We ran harmonic transition-state theory on RPBE//rev-vdW-DF2 on the reaction CH3CHCHC* → CH2CHCHC* + H* on Al-terminated Ni2Al3(10-11) and found that its lg(k_fwd/s⁻¹) at 200 °C is -0.5, its lg(k_fwd/s⁻¹) at 300 °C is 1.6, its lg(k_fwd/s⁻¹) at 400 °C is 3.1 and its log10(k_rev/s⁻¹) at 300 °C, per site at unit coverages is 0.3.
We ran DFT-PBEsol on an ordered alloy with rhenium at a site fraction x = 1/16 on the molybdenum sublattice of Mo (molybdenum) (No. 229) (neutral Mo15Re cell of symmetry Pm-3m, in tension along [100], other stresses relaxed) and found that its σ_true at 12.5% tensile strain is 28.7 GPa, its σ_true at 13.8% tensile strain is 27.6 GPa and its σ_true at 15% tensile strain is 25.2 GPa.
We ran r2SCAN on HSE06 geometries on the H-vacancy pair (H(i)–Vac(Y)) in cubic yttrium oxide (charge -1, spin 1/2, on the Y site with 6 O at a mean 2.28 Å, about C1 symmetry) (remark: this charge is never the stable one) and found that its sum of H atomic spin populations is 0.00 electrons, its sum of O atomic spin populations is 1.03 electrons and its sum of Y atomic spin populations is -0.03 electrons.
We ran DFT-HSE06 on N on P's site in GaAl3P4 (P-43m) (an ordered alloy, with the pure elements as reservoirs) (remark: not checked against measurements) and found that its formation energy for E_F in the middle of the band gap is 0.47 eV, its favoured charge state with the Fermi energy at the middle of the band gap is 0.00 e and its E_form at the VBM (q = 0) is 0.47 eV.
When conversion of surface-bound cyclo[C(CH2CH2)CHCHCHCH] to cyclo[C(CH2CH)CHCHCHCH] by O adatoms, with OH* as co-product, on Ir(100) is calculated with harmonic transition-state theory on optB88-vdW//rev-vdW-DF2 (remark: the same calculation in rev-vdW-DF2 missed its lab check on barriers), the log10(k_rev/s⁻¹) at 300 °C, per site at unit coverages is 3.2.
When a C atom (in C8H13Pt; bonded to H and 2 C, and to 3 Ta of the surface) of reacted Pt(MeCp)Me3 (split into C8H13Pt (on Ta) and CH3 (on Ta)) on clean Ta(110) (coverage 0.81 per nm²) is calculated with RPBE ΔSCF on r2SCAN+rVV10 geometries (remark: not checked against measurements; other products may be lower), the core-level C 1s binding-energy shift (relative to C bonded to H, 2 C and Pt in gaseous Pt(MeCp)Me3, a mean over 2 such atoms, after adding the adsorbate-free surface's work function) is -1.26 eV.
When Al(CH3)F on Al/Ru-terminated RuAl(110) is calculated with rev-vdW-DF2 (remark: this method missed its lab check; some starts fell apart, so it may be short-lived), the formation energy taking Al(s), CH4(g), HF(g) and H2(g) as the reference states is -2.31 eV.
When P63mc AlN containing 3.0×10²¹ cm⁻³ of Te_N substitutional defects (6.25% of N sites) (periodic array of neutral dopants, at the undoped r2SCAN lattice, no spin-orbit coupling) is calculated with TASK on r2SCAN geometries (remark: not checked against measurements; the structure may be peculiar to so small a cell), the E_V(doped) − E_V(undoped) with the host cores aligned is 0.493 eV, the unfolded spectral weight of the valence band maximum is 58 %, the Te character at the top of the valence band is 30 % and the exchange splitting of the valence band maximum (minority minus majority spin) is 0.020 eV.
When a vacuum-separated ZrO2 (001) slab containing 5 cation planes and constructed from the antipolar orthorhombic structure (space group Pbca) (indexed on a 10.1 × 5.3 × 5.1 Å cell, bare) is calculated with r2SCAN on r2SCAN+rVV10 geometries (remark: not checked against measurements; it may have no barrier to the lower form; only metastable), the surface formation energy (mean of both faces) is 1.78 J/m2, the ΔE_tot w.r.t. the bulk P21/c phase is 629.7 meV per cation and the size of the vacuum-level shift from one face to the other is 0.00 eV.
When a Cl atom (bonded to Si of the surface) of reacted ClF3 (split into Cl (on Si) and 3 × F (on Si)) on Si0.5Ge0.5(100)-(2×1), with one Cl on each dimer atom (coverage 0.82 per nm²) is calculated with HSE06 ΔSCF on r2SCAN+rVV10 geometries (remark: not checked against measurements; one random arrangement of the alloy; other products may be lower), the Cl 2p3/2 BE shift from Cl with 3 bonded F neighbors in ClF3 vapor is -7.73 eV.
We ran PBEsol (partly with r2SCAN force constants) + T-matrix and Boltzmann transport on the Cl interstitial in 4H-silicon carbide (No. 186) (4H polytype, charge +1, no free-carrier scattering, averaged over directions) (remark: the same calculation in r2SCAN missed its lab check on dopants that give free carriers; the defect's scattering is probably a little low) and found that its critical defect concentration for a 10% drop in κ_L at 300 K is 3.8e+18 cm⁻³ and its critical defect concentration for a 50% drop in κ_L at 300 K is 7.9e+19 cm⁻³.
We ran DFT-r2SCAN on Y at the Al position in Ti2AlC (No. 194) and found that its q_Bader(Y) is 0.74 e, its Y magnetic moment is 0 μ_B, its relaxation volume ΔV_rel is 8.7 Å3, its shortest Y-Ti interatomic distance is 2.95 Å and its shortest Y-Al interatomic distance is 3.14 Å.
When one impact of a neutral 50 eV Ar atom on clean Si(100)-p(2×2) with buckled dimers (incident along the normal, on a line that passes 1.31 Å from Si 0.7 Å below the top and 0.90 Å from Si 1.4 Å below the top, slab at 0 K) is calculated with RPBE on r2SCAN geometries (remark: not checked against measurements; the slab is thin for this impact; not converged with the k-mesh; one trajectory, not a mean), the reaction energy for initial slab + free projectile → relaxed slab + outgoing species at rest is 7.21 eV.
When Pt on Ga's site in CuAu-I ordered InGaAs2 (P-4m2) (In and Ga in alternate (001) planes (the real alloy is mostly random), charge -1, atom: In with 4 As at 2.63 to 2.65 Å, 4.1 Å from the defect) is calculated with DFT-r2SCAN, the net Bader charge on In in the ground state is 0.69 e and the Δq_Bader(In) relative to the pristine bulk is -0.02 e.
We ran DFT (LDA) on antipolar orthorhombic (Pbca) HfO2 with Ho on 18.8% of the cation sites and compensating vacancies on 4.69% of the O sites (stress-free, one quasi-random Hf26Ho6O61 cell) (remark: not checked against measurements; a more distorted form of the stress-free antipolar phase is lower; 4f levels left out) and found that its calculated band-gap energy (counting any defect levels) is 3.94 eV.
When interstitial S in TiC (Fm-3m) (S takes a site of C and pushes that atom out, under 1 bar each of H2S and H2, if no compound forms) is calculated with DFT-r2SCAN (remark: not checked against measurements; the lowest interstitial has a host atom off its site, which may take a high barrier to reach; in the undisturbed crystal it would dissolve less, bind to vacancies much more strongly and perhaps move faster), the common logarithm of the equilibrium S-to-host atom ratio in solid solution at 100 °C is -45.9, the common logarithm of the equilibrium S-to-host atom ratio in solid solution at 400 °C is -26.2 and the common logarithm of the equilibrium S-to-host atom ratio in solid solution at 800 °C is -16.9.
When InAs (indium arsenide) (No. 216) (in shear on (110) along [001], other stresses relaxed) is calculated with DFT-r2SCAN, the stiffness of the softest long-wavelength acoustic mode at a shear strain of 26.2% is 1.8 GPa.
We ran PBE0-D3(BJ)/SMD//B3LYP-D4 on the aqueous cleavage of the Si-Si bond of SiH3-SiH3 (a cluster model of silicon) by OH⁻ (no further explicit waters, etchant at 1 mol/L, associative path) (remark: this method missed its lab check; the vibrations don't confirm a saddle; with so few waters the separated reactants lie too high, so the etchant seems too reactive) and found that its relative Gibbs energy of TS1 (Si-O formation, 25 °C, separated reactants taken as zero) is 30.7 kJ mol⁻¹.
When the H-Al pair (H(i)–Al(Ga)) in GaN (gallium nitride) (net spin 1 μB at charge 0 and 0 μB at charge -1) is calculated with DFT-HSE06 (remark: one charge is never the lowest (negative U); the pair isn't bound at some charges; such barriers missed their lab check, and real ones can be far lower), the height of the crossing point above the initial-state minimum in the configuration coordinate diagram, electron capture at q = 0 is 0.01 eV, the non-radiative electron-capture barrier by Marcus theory, starting from charge state 0 is 0.02 eV and the Marcus barrier for hole capture in charge state -1 is 0.18 eV.
We ran PBE0-D3(BJ)/SMD//B3LYP-D4 on HCl-assisted H2O2 oxidation of the Si–H bond in Si(SiH3)F2-H in water (Si cluster model) (3 further explicit waters, etchant at 1 mol/L, its parts already together, multistep oxidation) (remark: this method missed its lab check; the change with temperature is unreliable) and found that its log₁₀(k_TST/s⁻¹) per bond (80 °C, [preassociated etchant] = 1 M) is -1.8.
We ran r2SCAN ΔSCF on an O atom (neighbours Zn at 1.91 Å (which has 4 O), Zn at 1.97 Å (3 O), In at 2.04 Å (4 O); 2.39 Å from the defect) at an O vacancy (charge 0; the missing O was bonded to 2 In and 2 Zn; nearest metals Zn at 1.6 Å, Zn at 1.8 Å, In at 1.8 Å, In at 2.5 Å and Zn at 3.7 Å) in amorphous 3:1:1 indium-gallium-zinc oxide (remark: not checked against measurements; a learned potential made the glass) and found that its ΔBE(O 1s) relative to the O mean in the defect-free film is -0.41 eV.
We ran r2SCAN ΔSCF on r2SCAN+rVV10 geometries on a C atom (bonded to H, 2 C and Ru; one of 9 alike) of intact adsorbed RuCp2 on bare Ge(100), with buckled dimers (p(2×2)) (coverage 0.78 per nm²) (remark: its lab check passed, but had no case like this; partly dissociated, with a bond stretched by over 18%) and found that its E_B(C 1s) (adsorbate-free surface E_vac = 0, calibrated to one experimental line) is 289.69 eV.
We ran DFT-HSE06 on the Ti-B pair (Ti(Mg)–B(Mg)) in MgO (magnesium oxide) (charge +1, spin 1, about C1 symmetry, nucleus: Mg with 5 O at 2.01 to 2.10 Å, 3.05 Å from the atom with the most spin) (remark: the isotropic part lacks core polarization) and found that its ²⁵Mg HFC principal component A_ii (smallest in magnitude) is -0.36 MHz, its ²⁵Mg principal hyperfine coupling constant of intermediate magnitude is -0.44 MHz and its ²⁵Mg principal hyperfine coupling constant of largest magnitude is -1.29 MHz.
When the reaction Si-O-H* + SiH(NMe2)3 → Si-O-SiH(NMe2)2* + HNMe2 (next cycle's ligand exchange; following O-H* + SiCl4 → O-SiCl3* + HCl and then O-SiCl3* + H2O → O-SiCl2(OH)* + HCl and then O-SiCl2(OH)* + H2O → O-SiCl(OH)2* + HCl and then O-SiCl(OH)2* + H2O → O-Si(OH)3* + HCl; the grafted Si is bonded to one O of the surface) on α-cristobalite SiO2(101) at a hydroxyl coverage of 4.9 nm⁻² (one OH per silanol Si) (1.63 nm² cell) is calculated with HSE06-D3(BJ)//r2SCAN+rVV10 with a ωB97M-V cluster correction (remark: not checked against measurements), the adsorption energy prior to reaction (negative values indicate binding) is -1.18 eV, the energy of the separated products relative to the separated reactants is -1.02 eV, the energy of the adsorbed products relative to the separated reactants, prior to desorption is -1.30 eV and the desorption energy of the gaseous byproduct is 0.28 eV.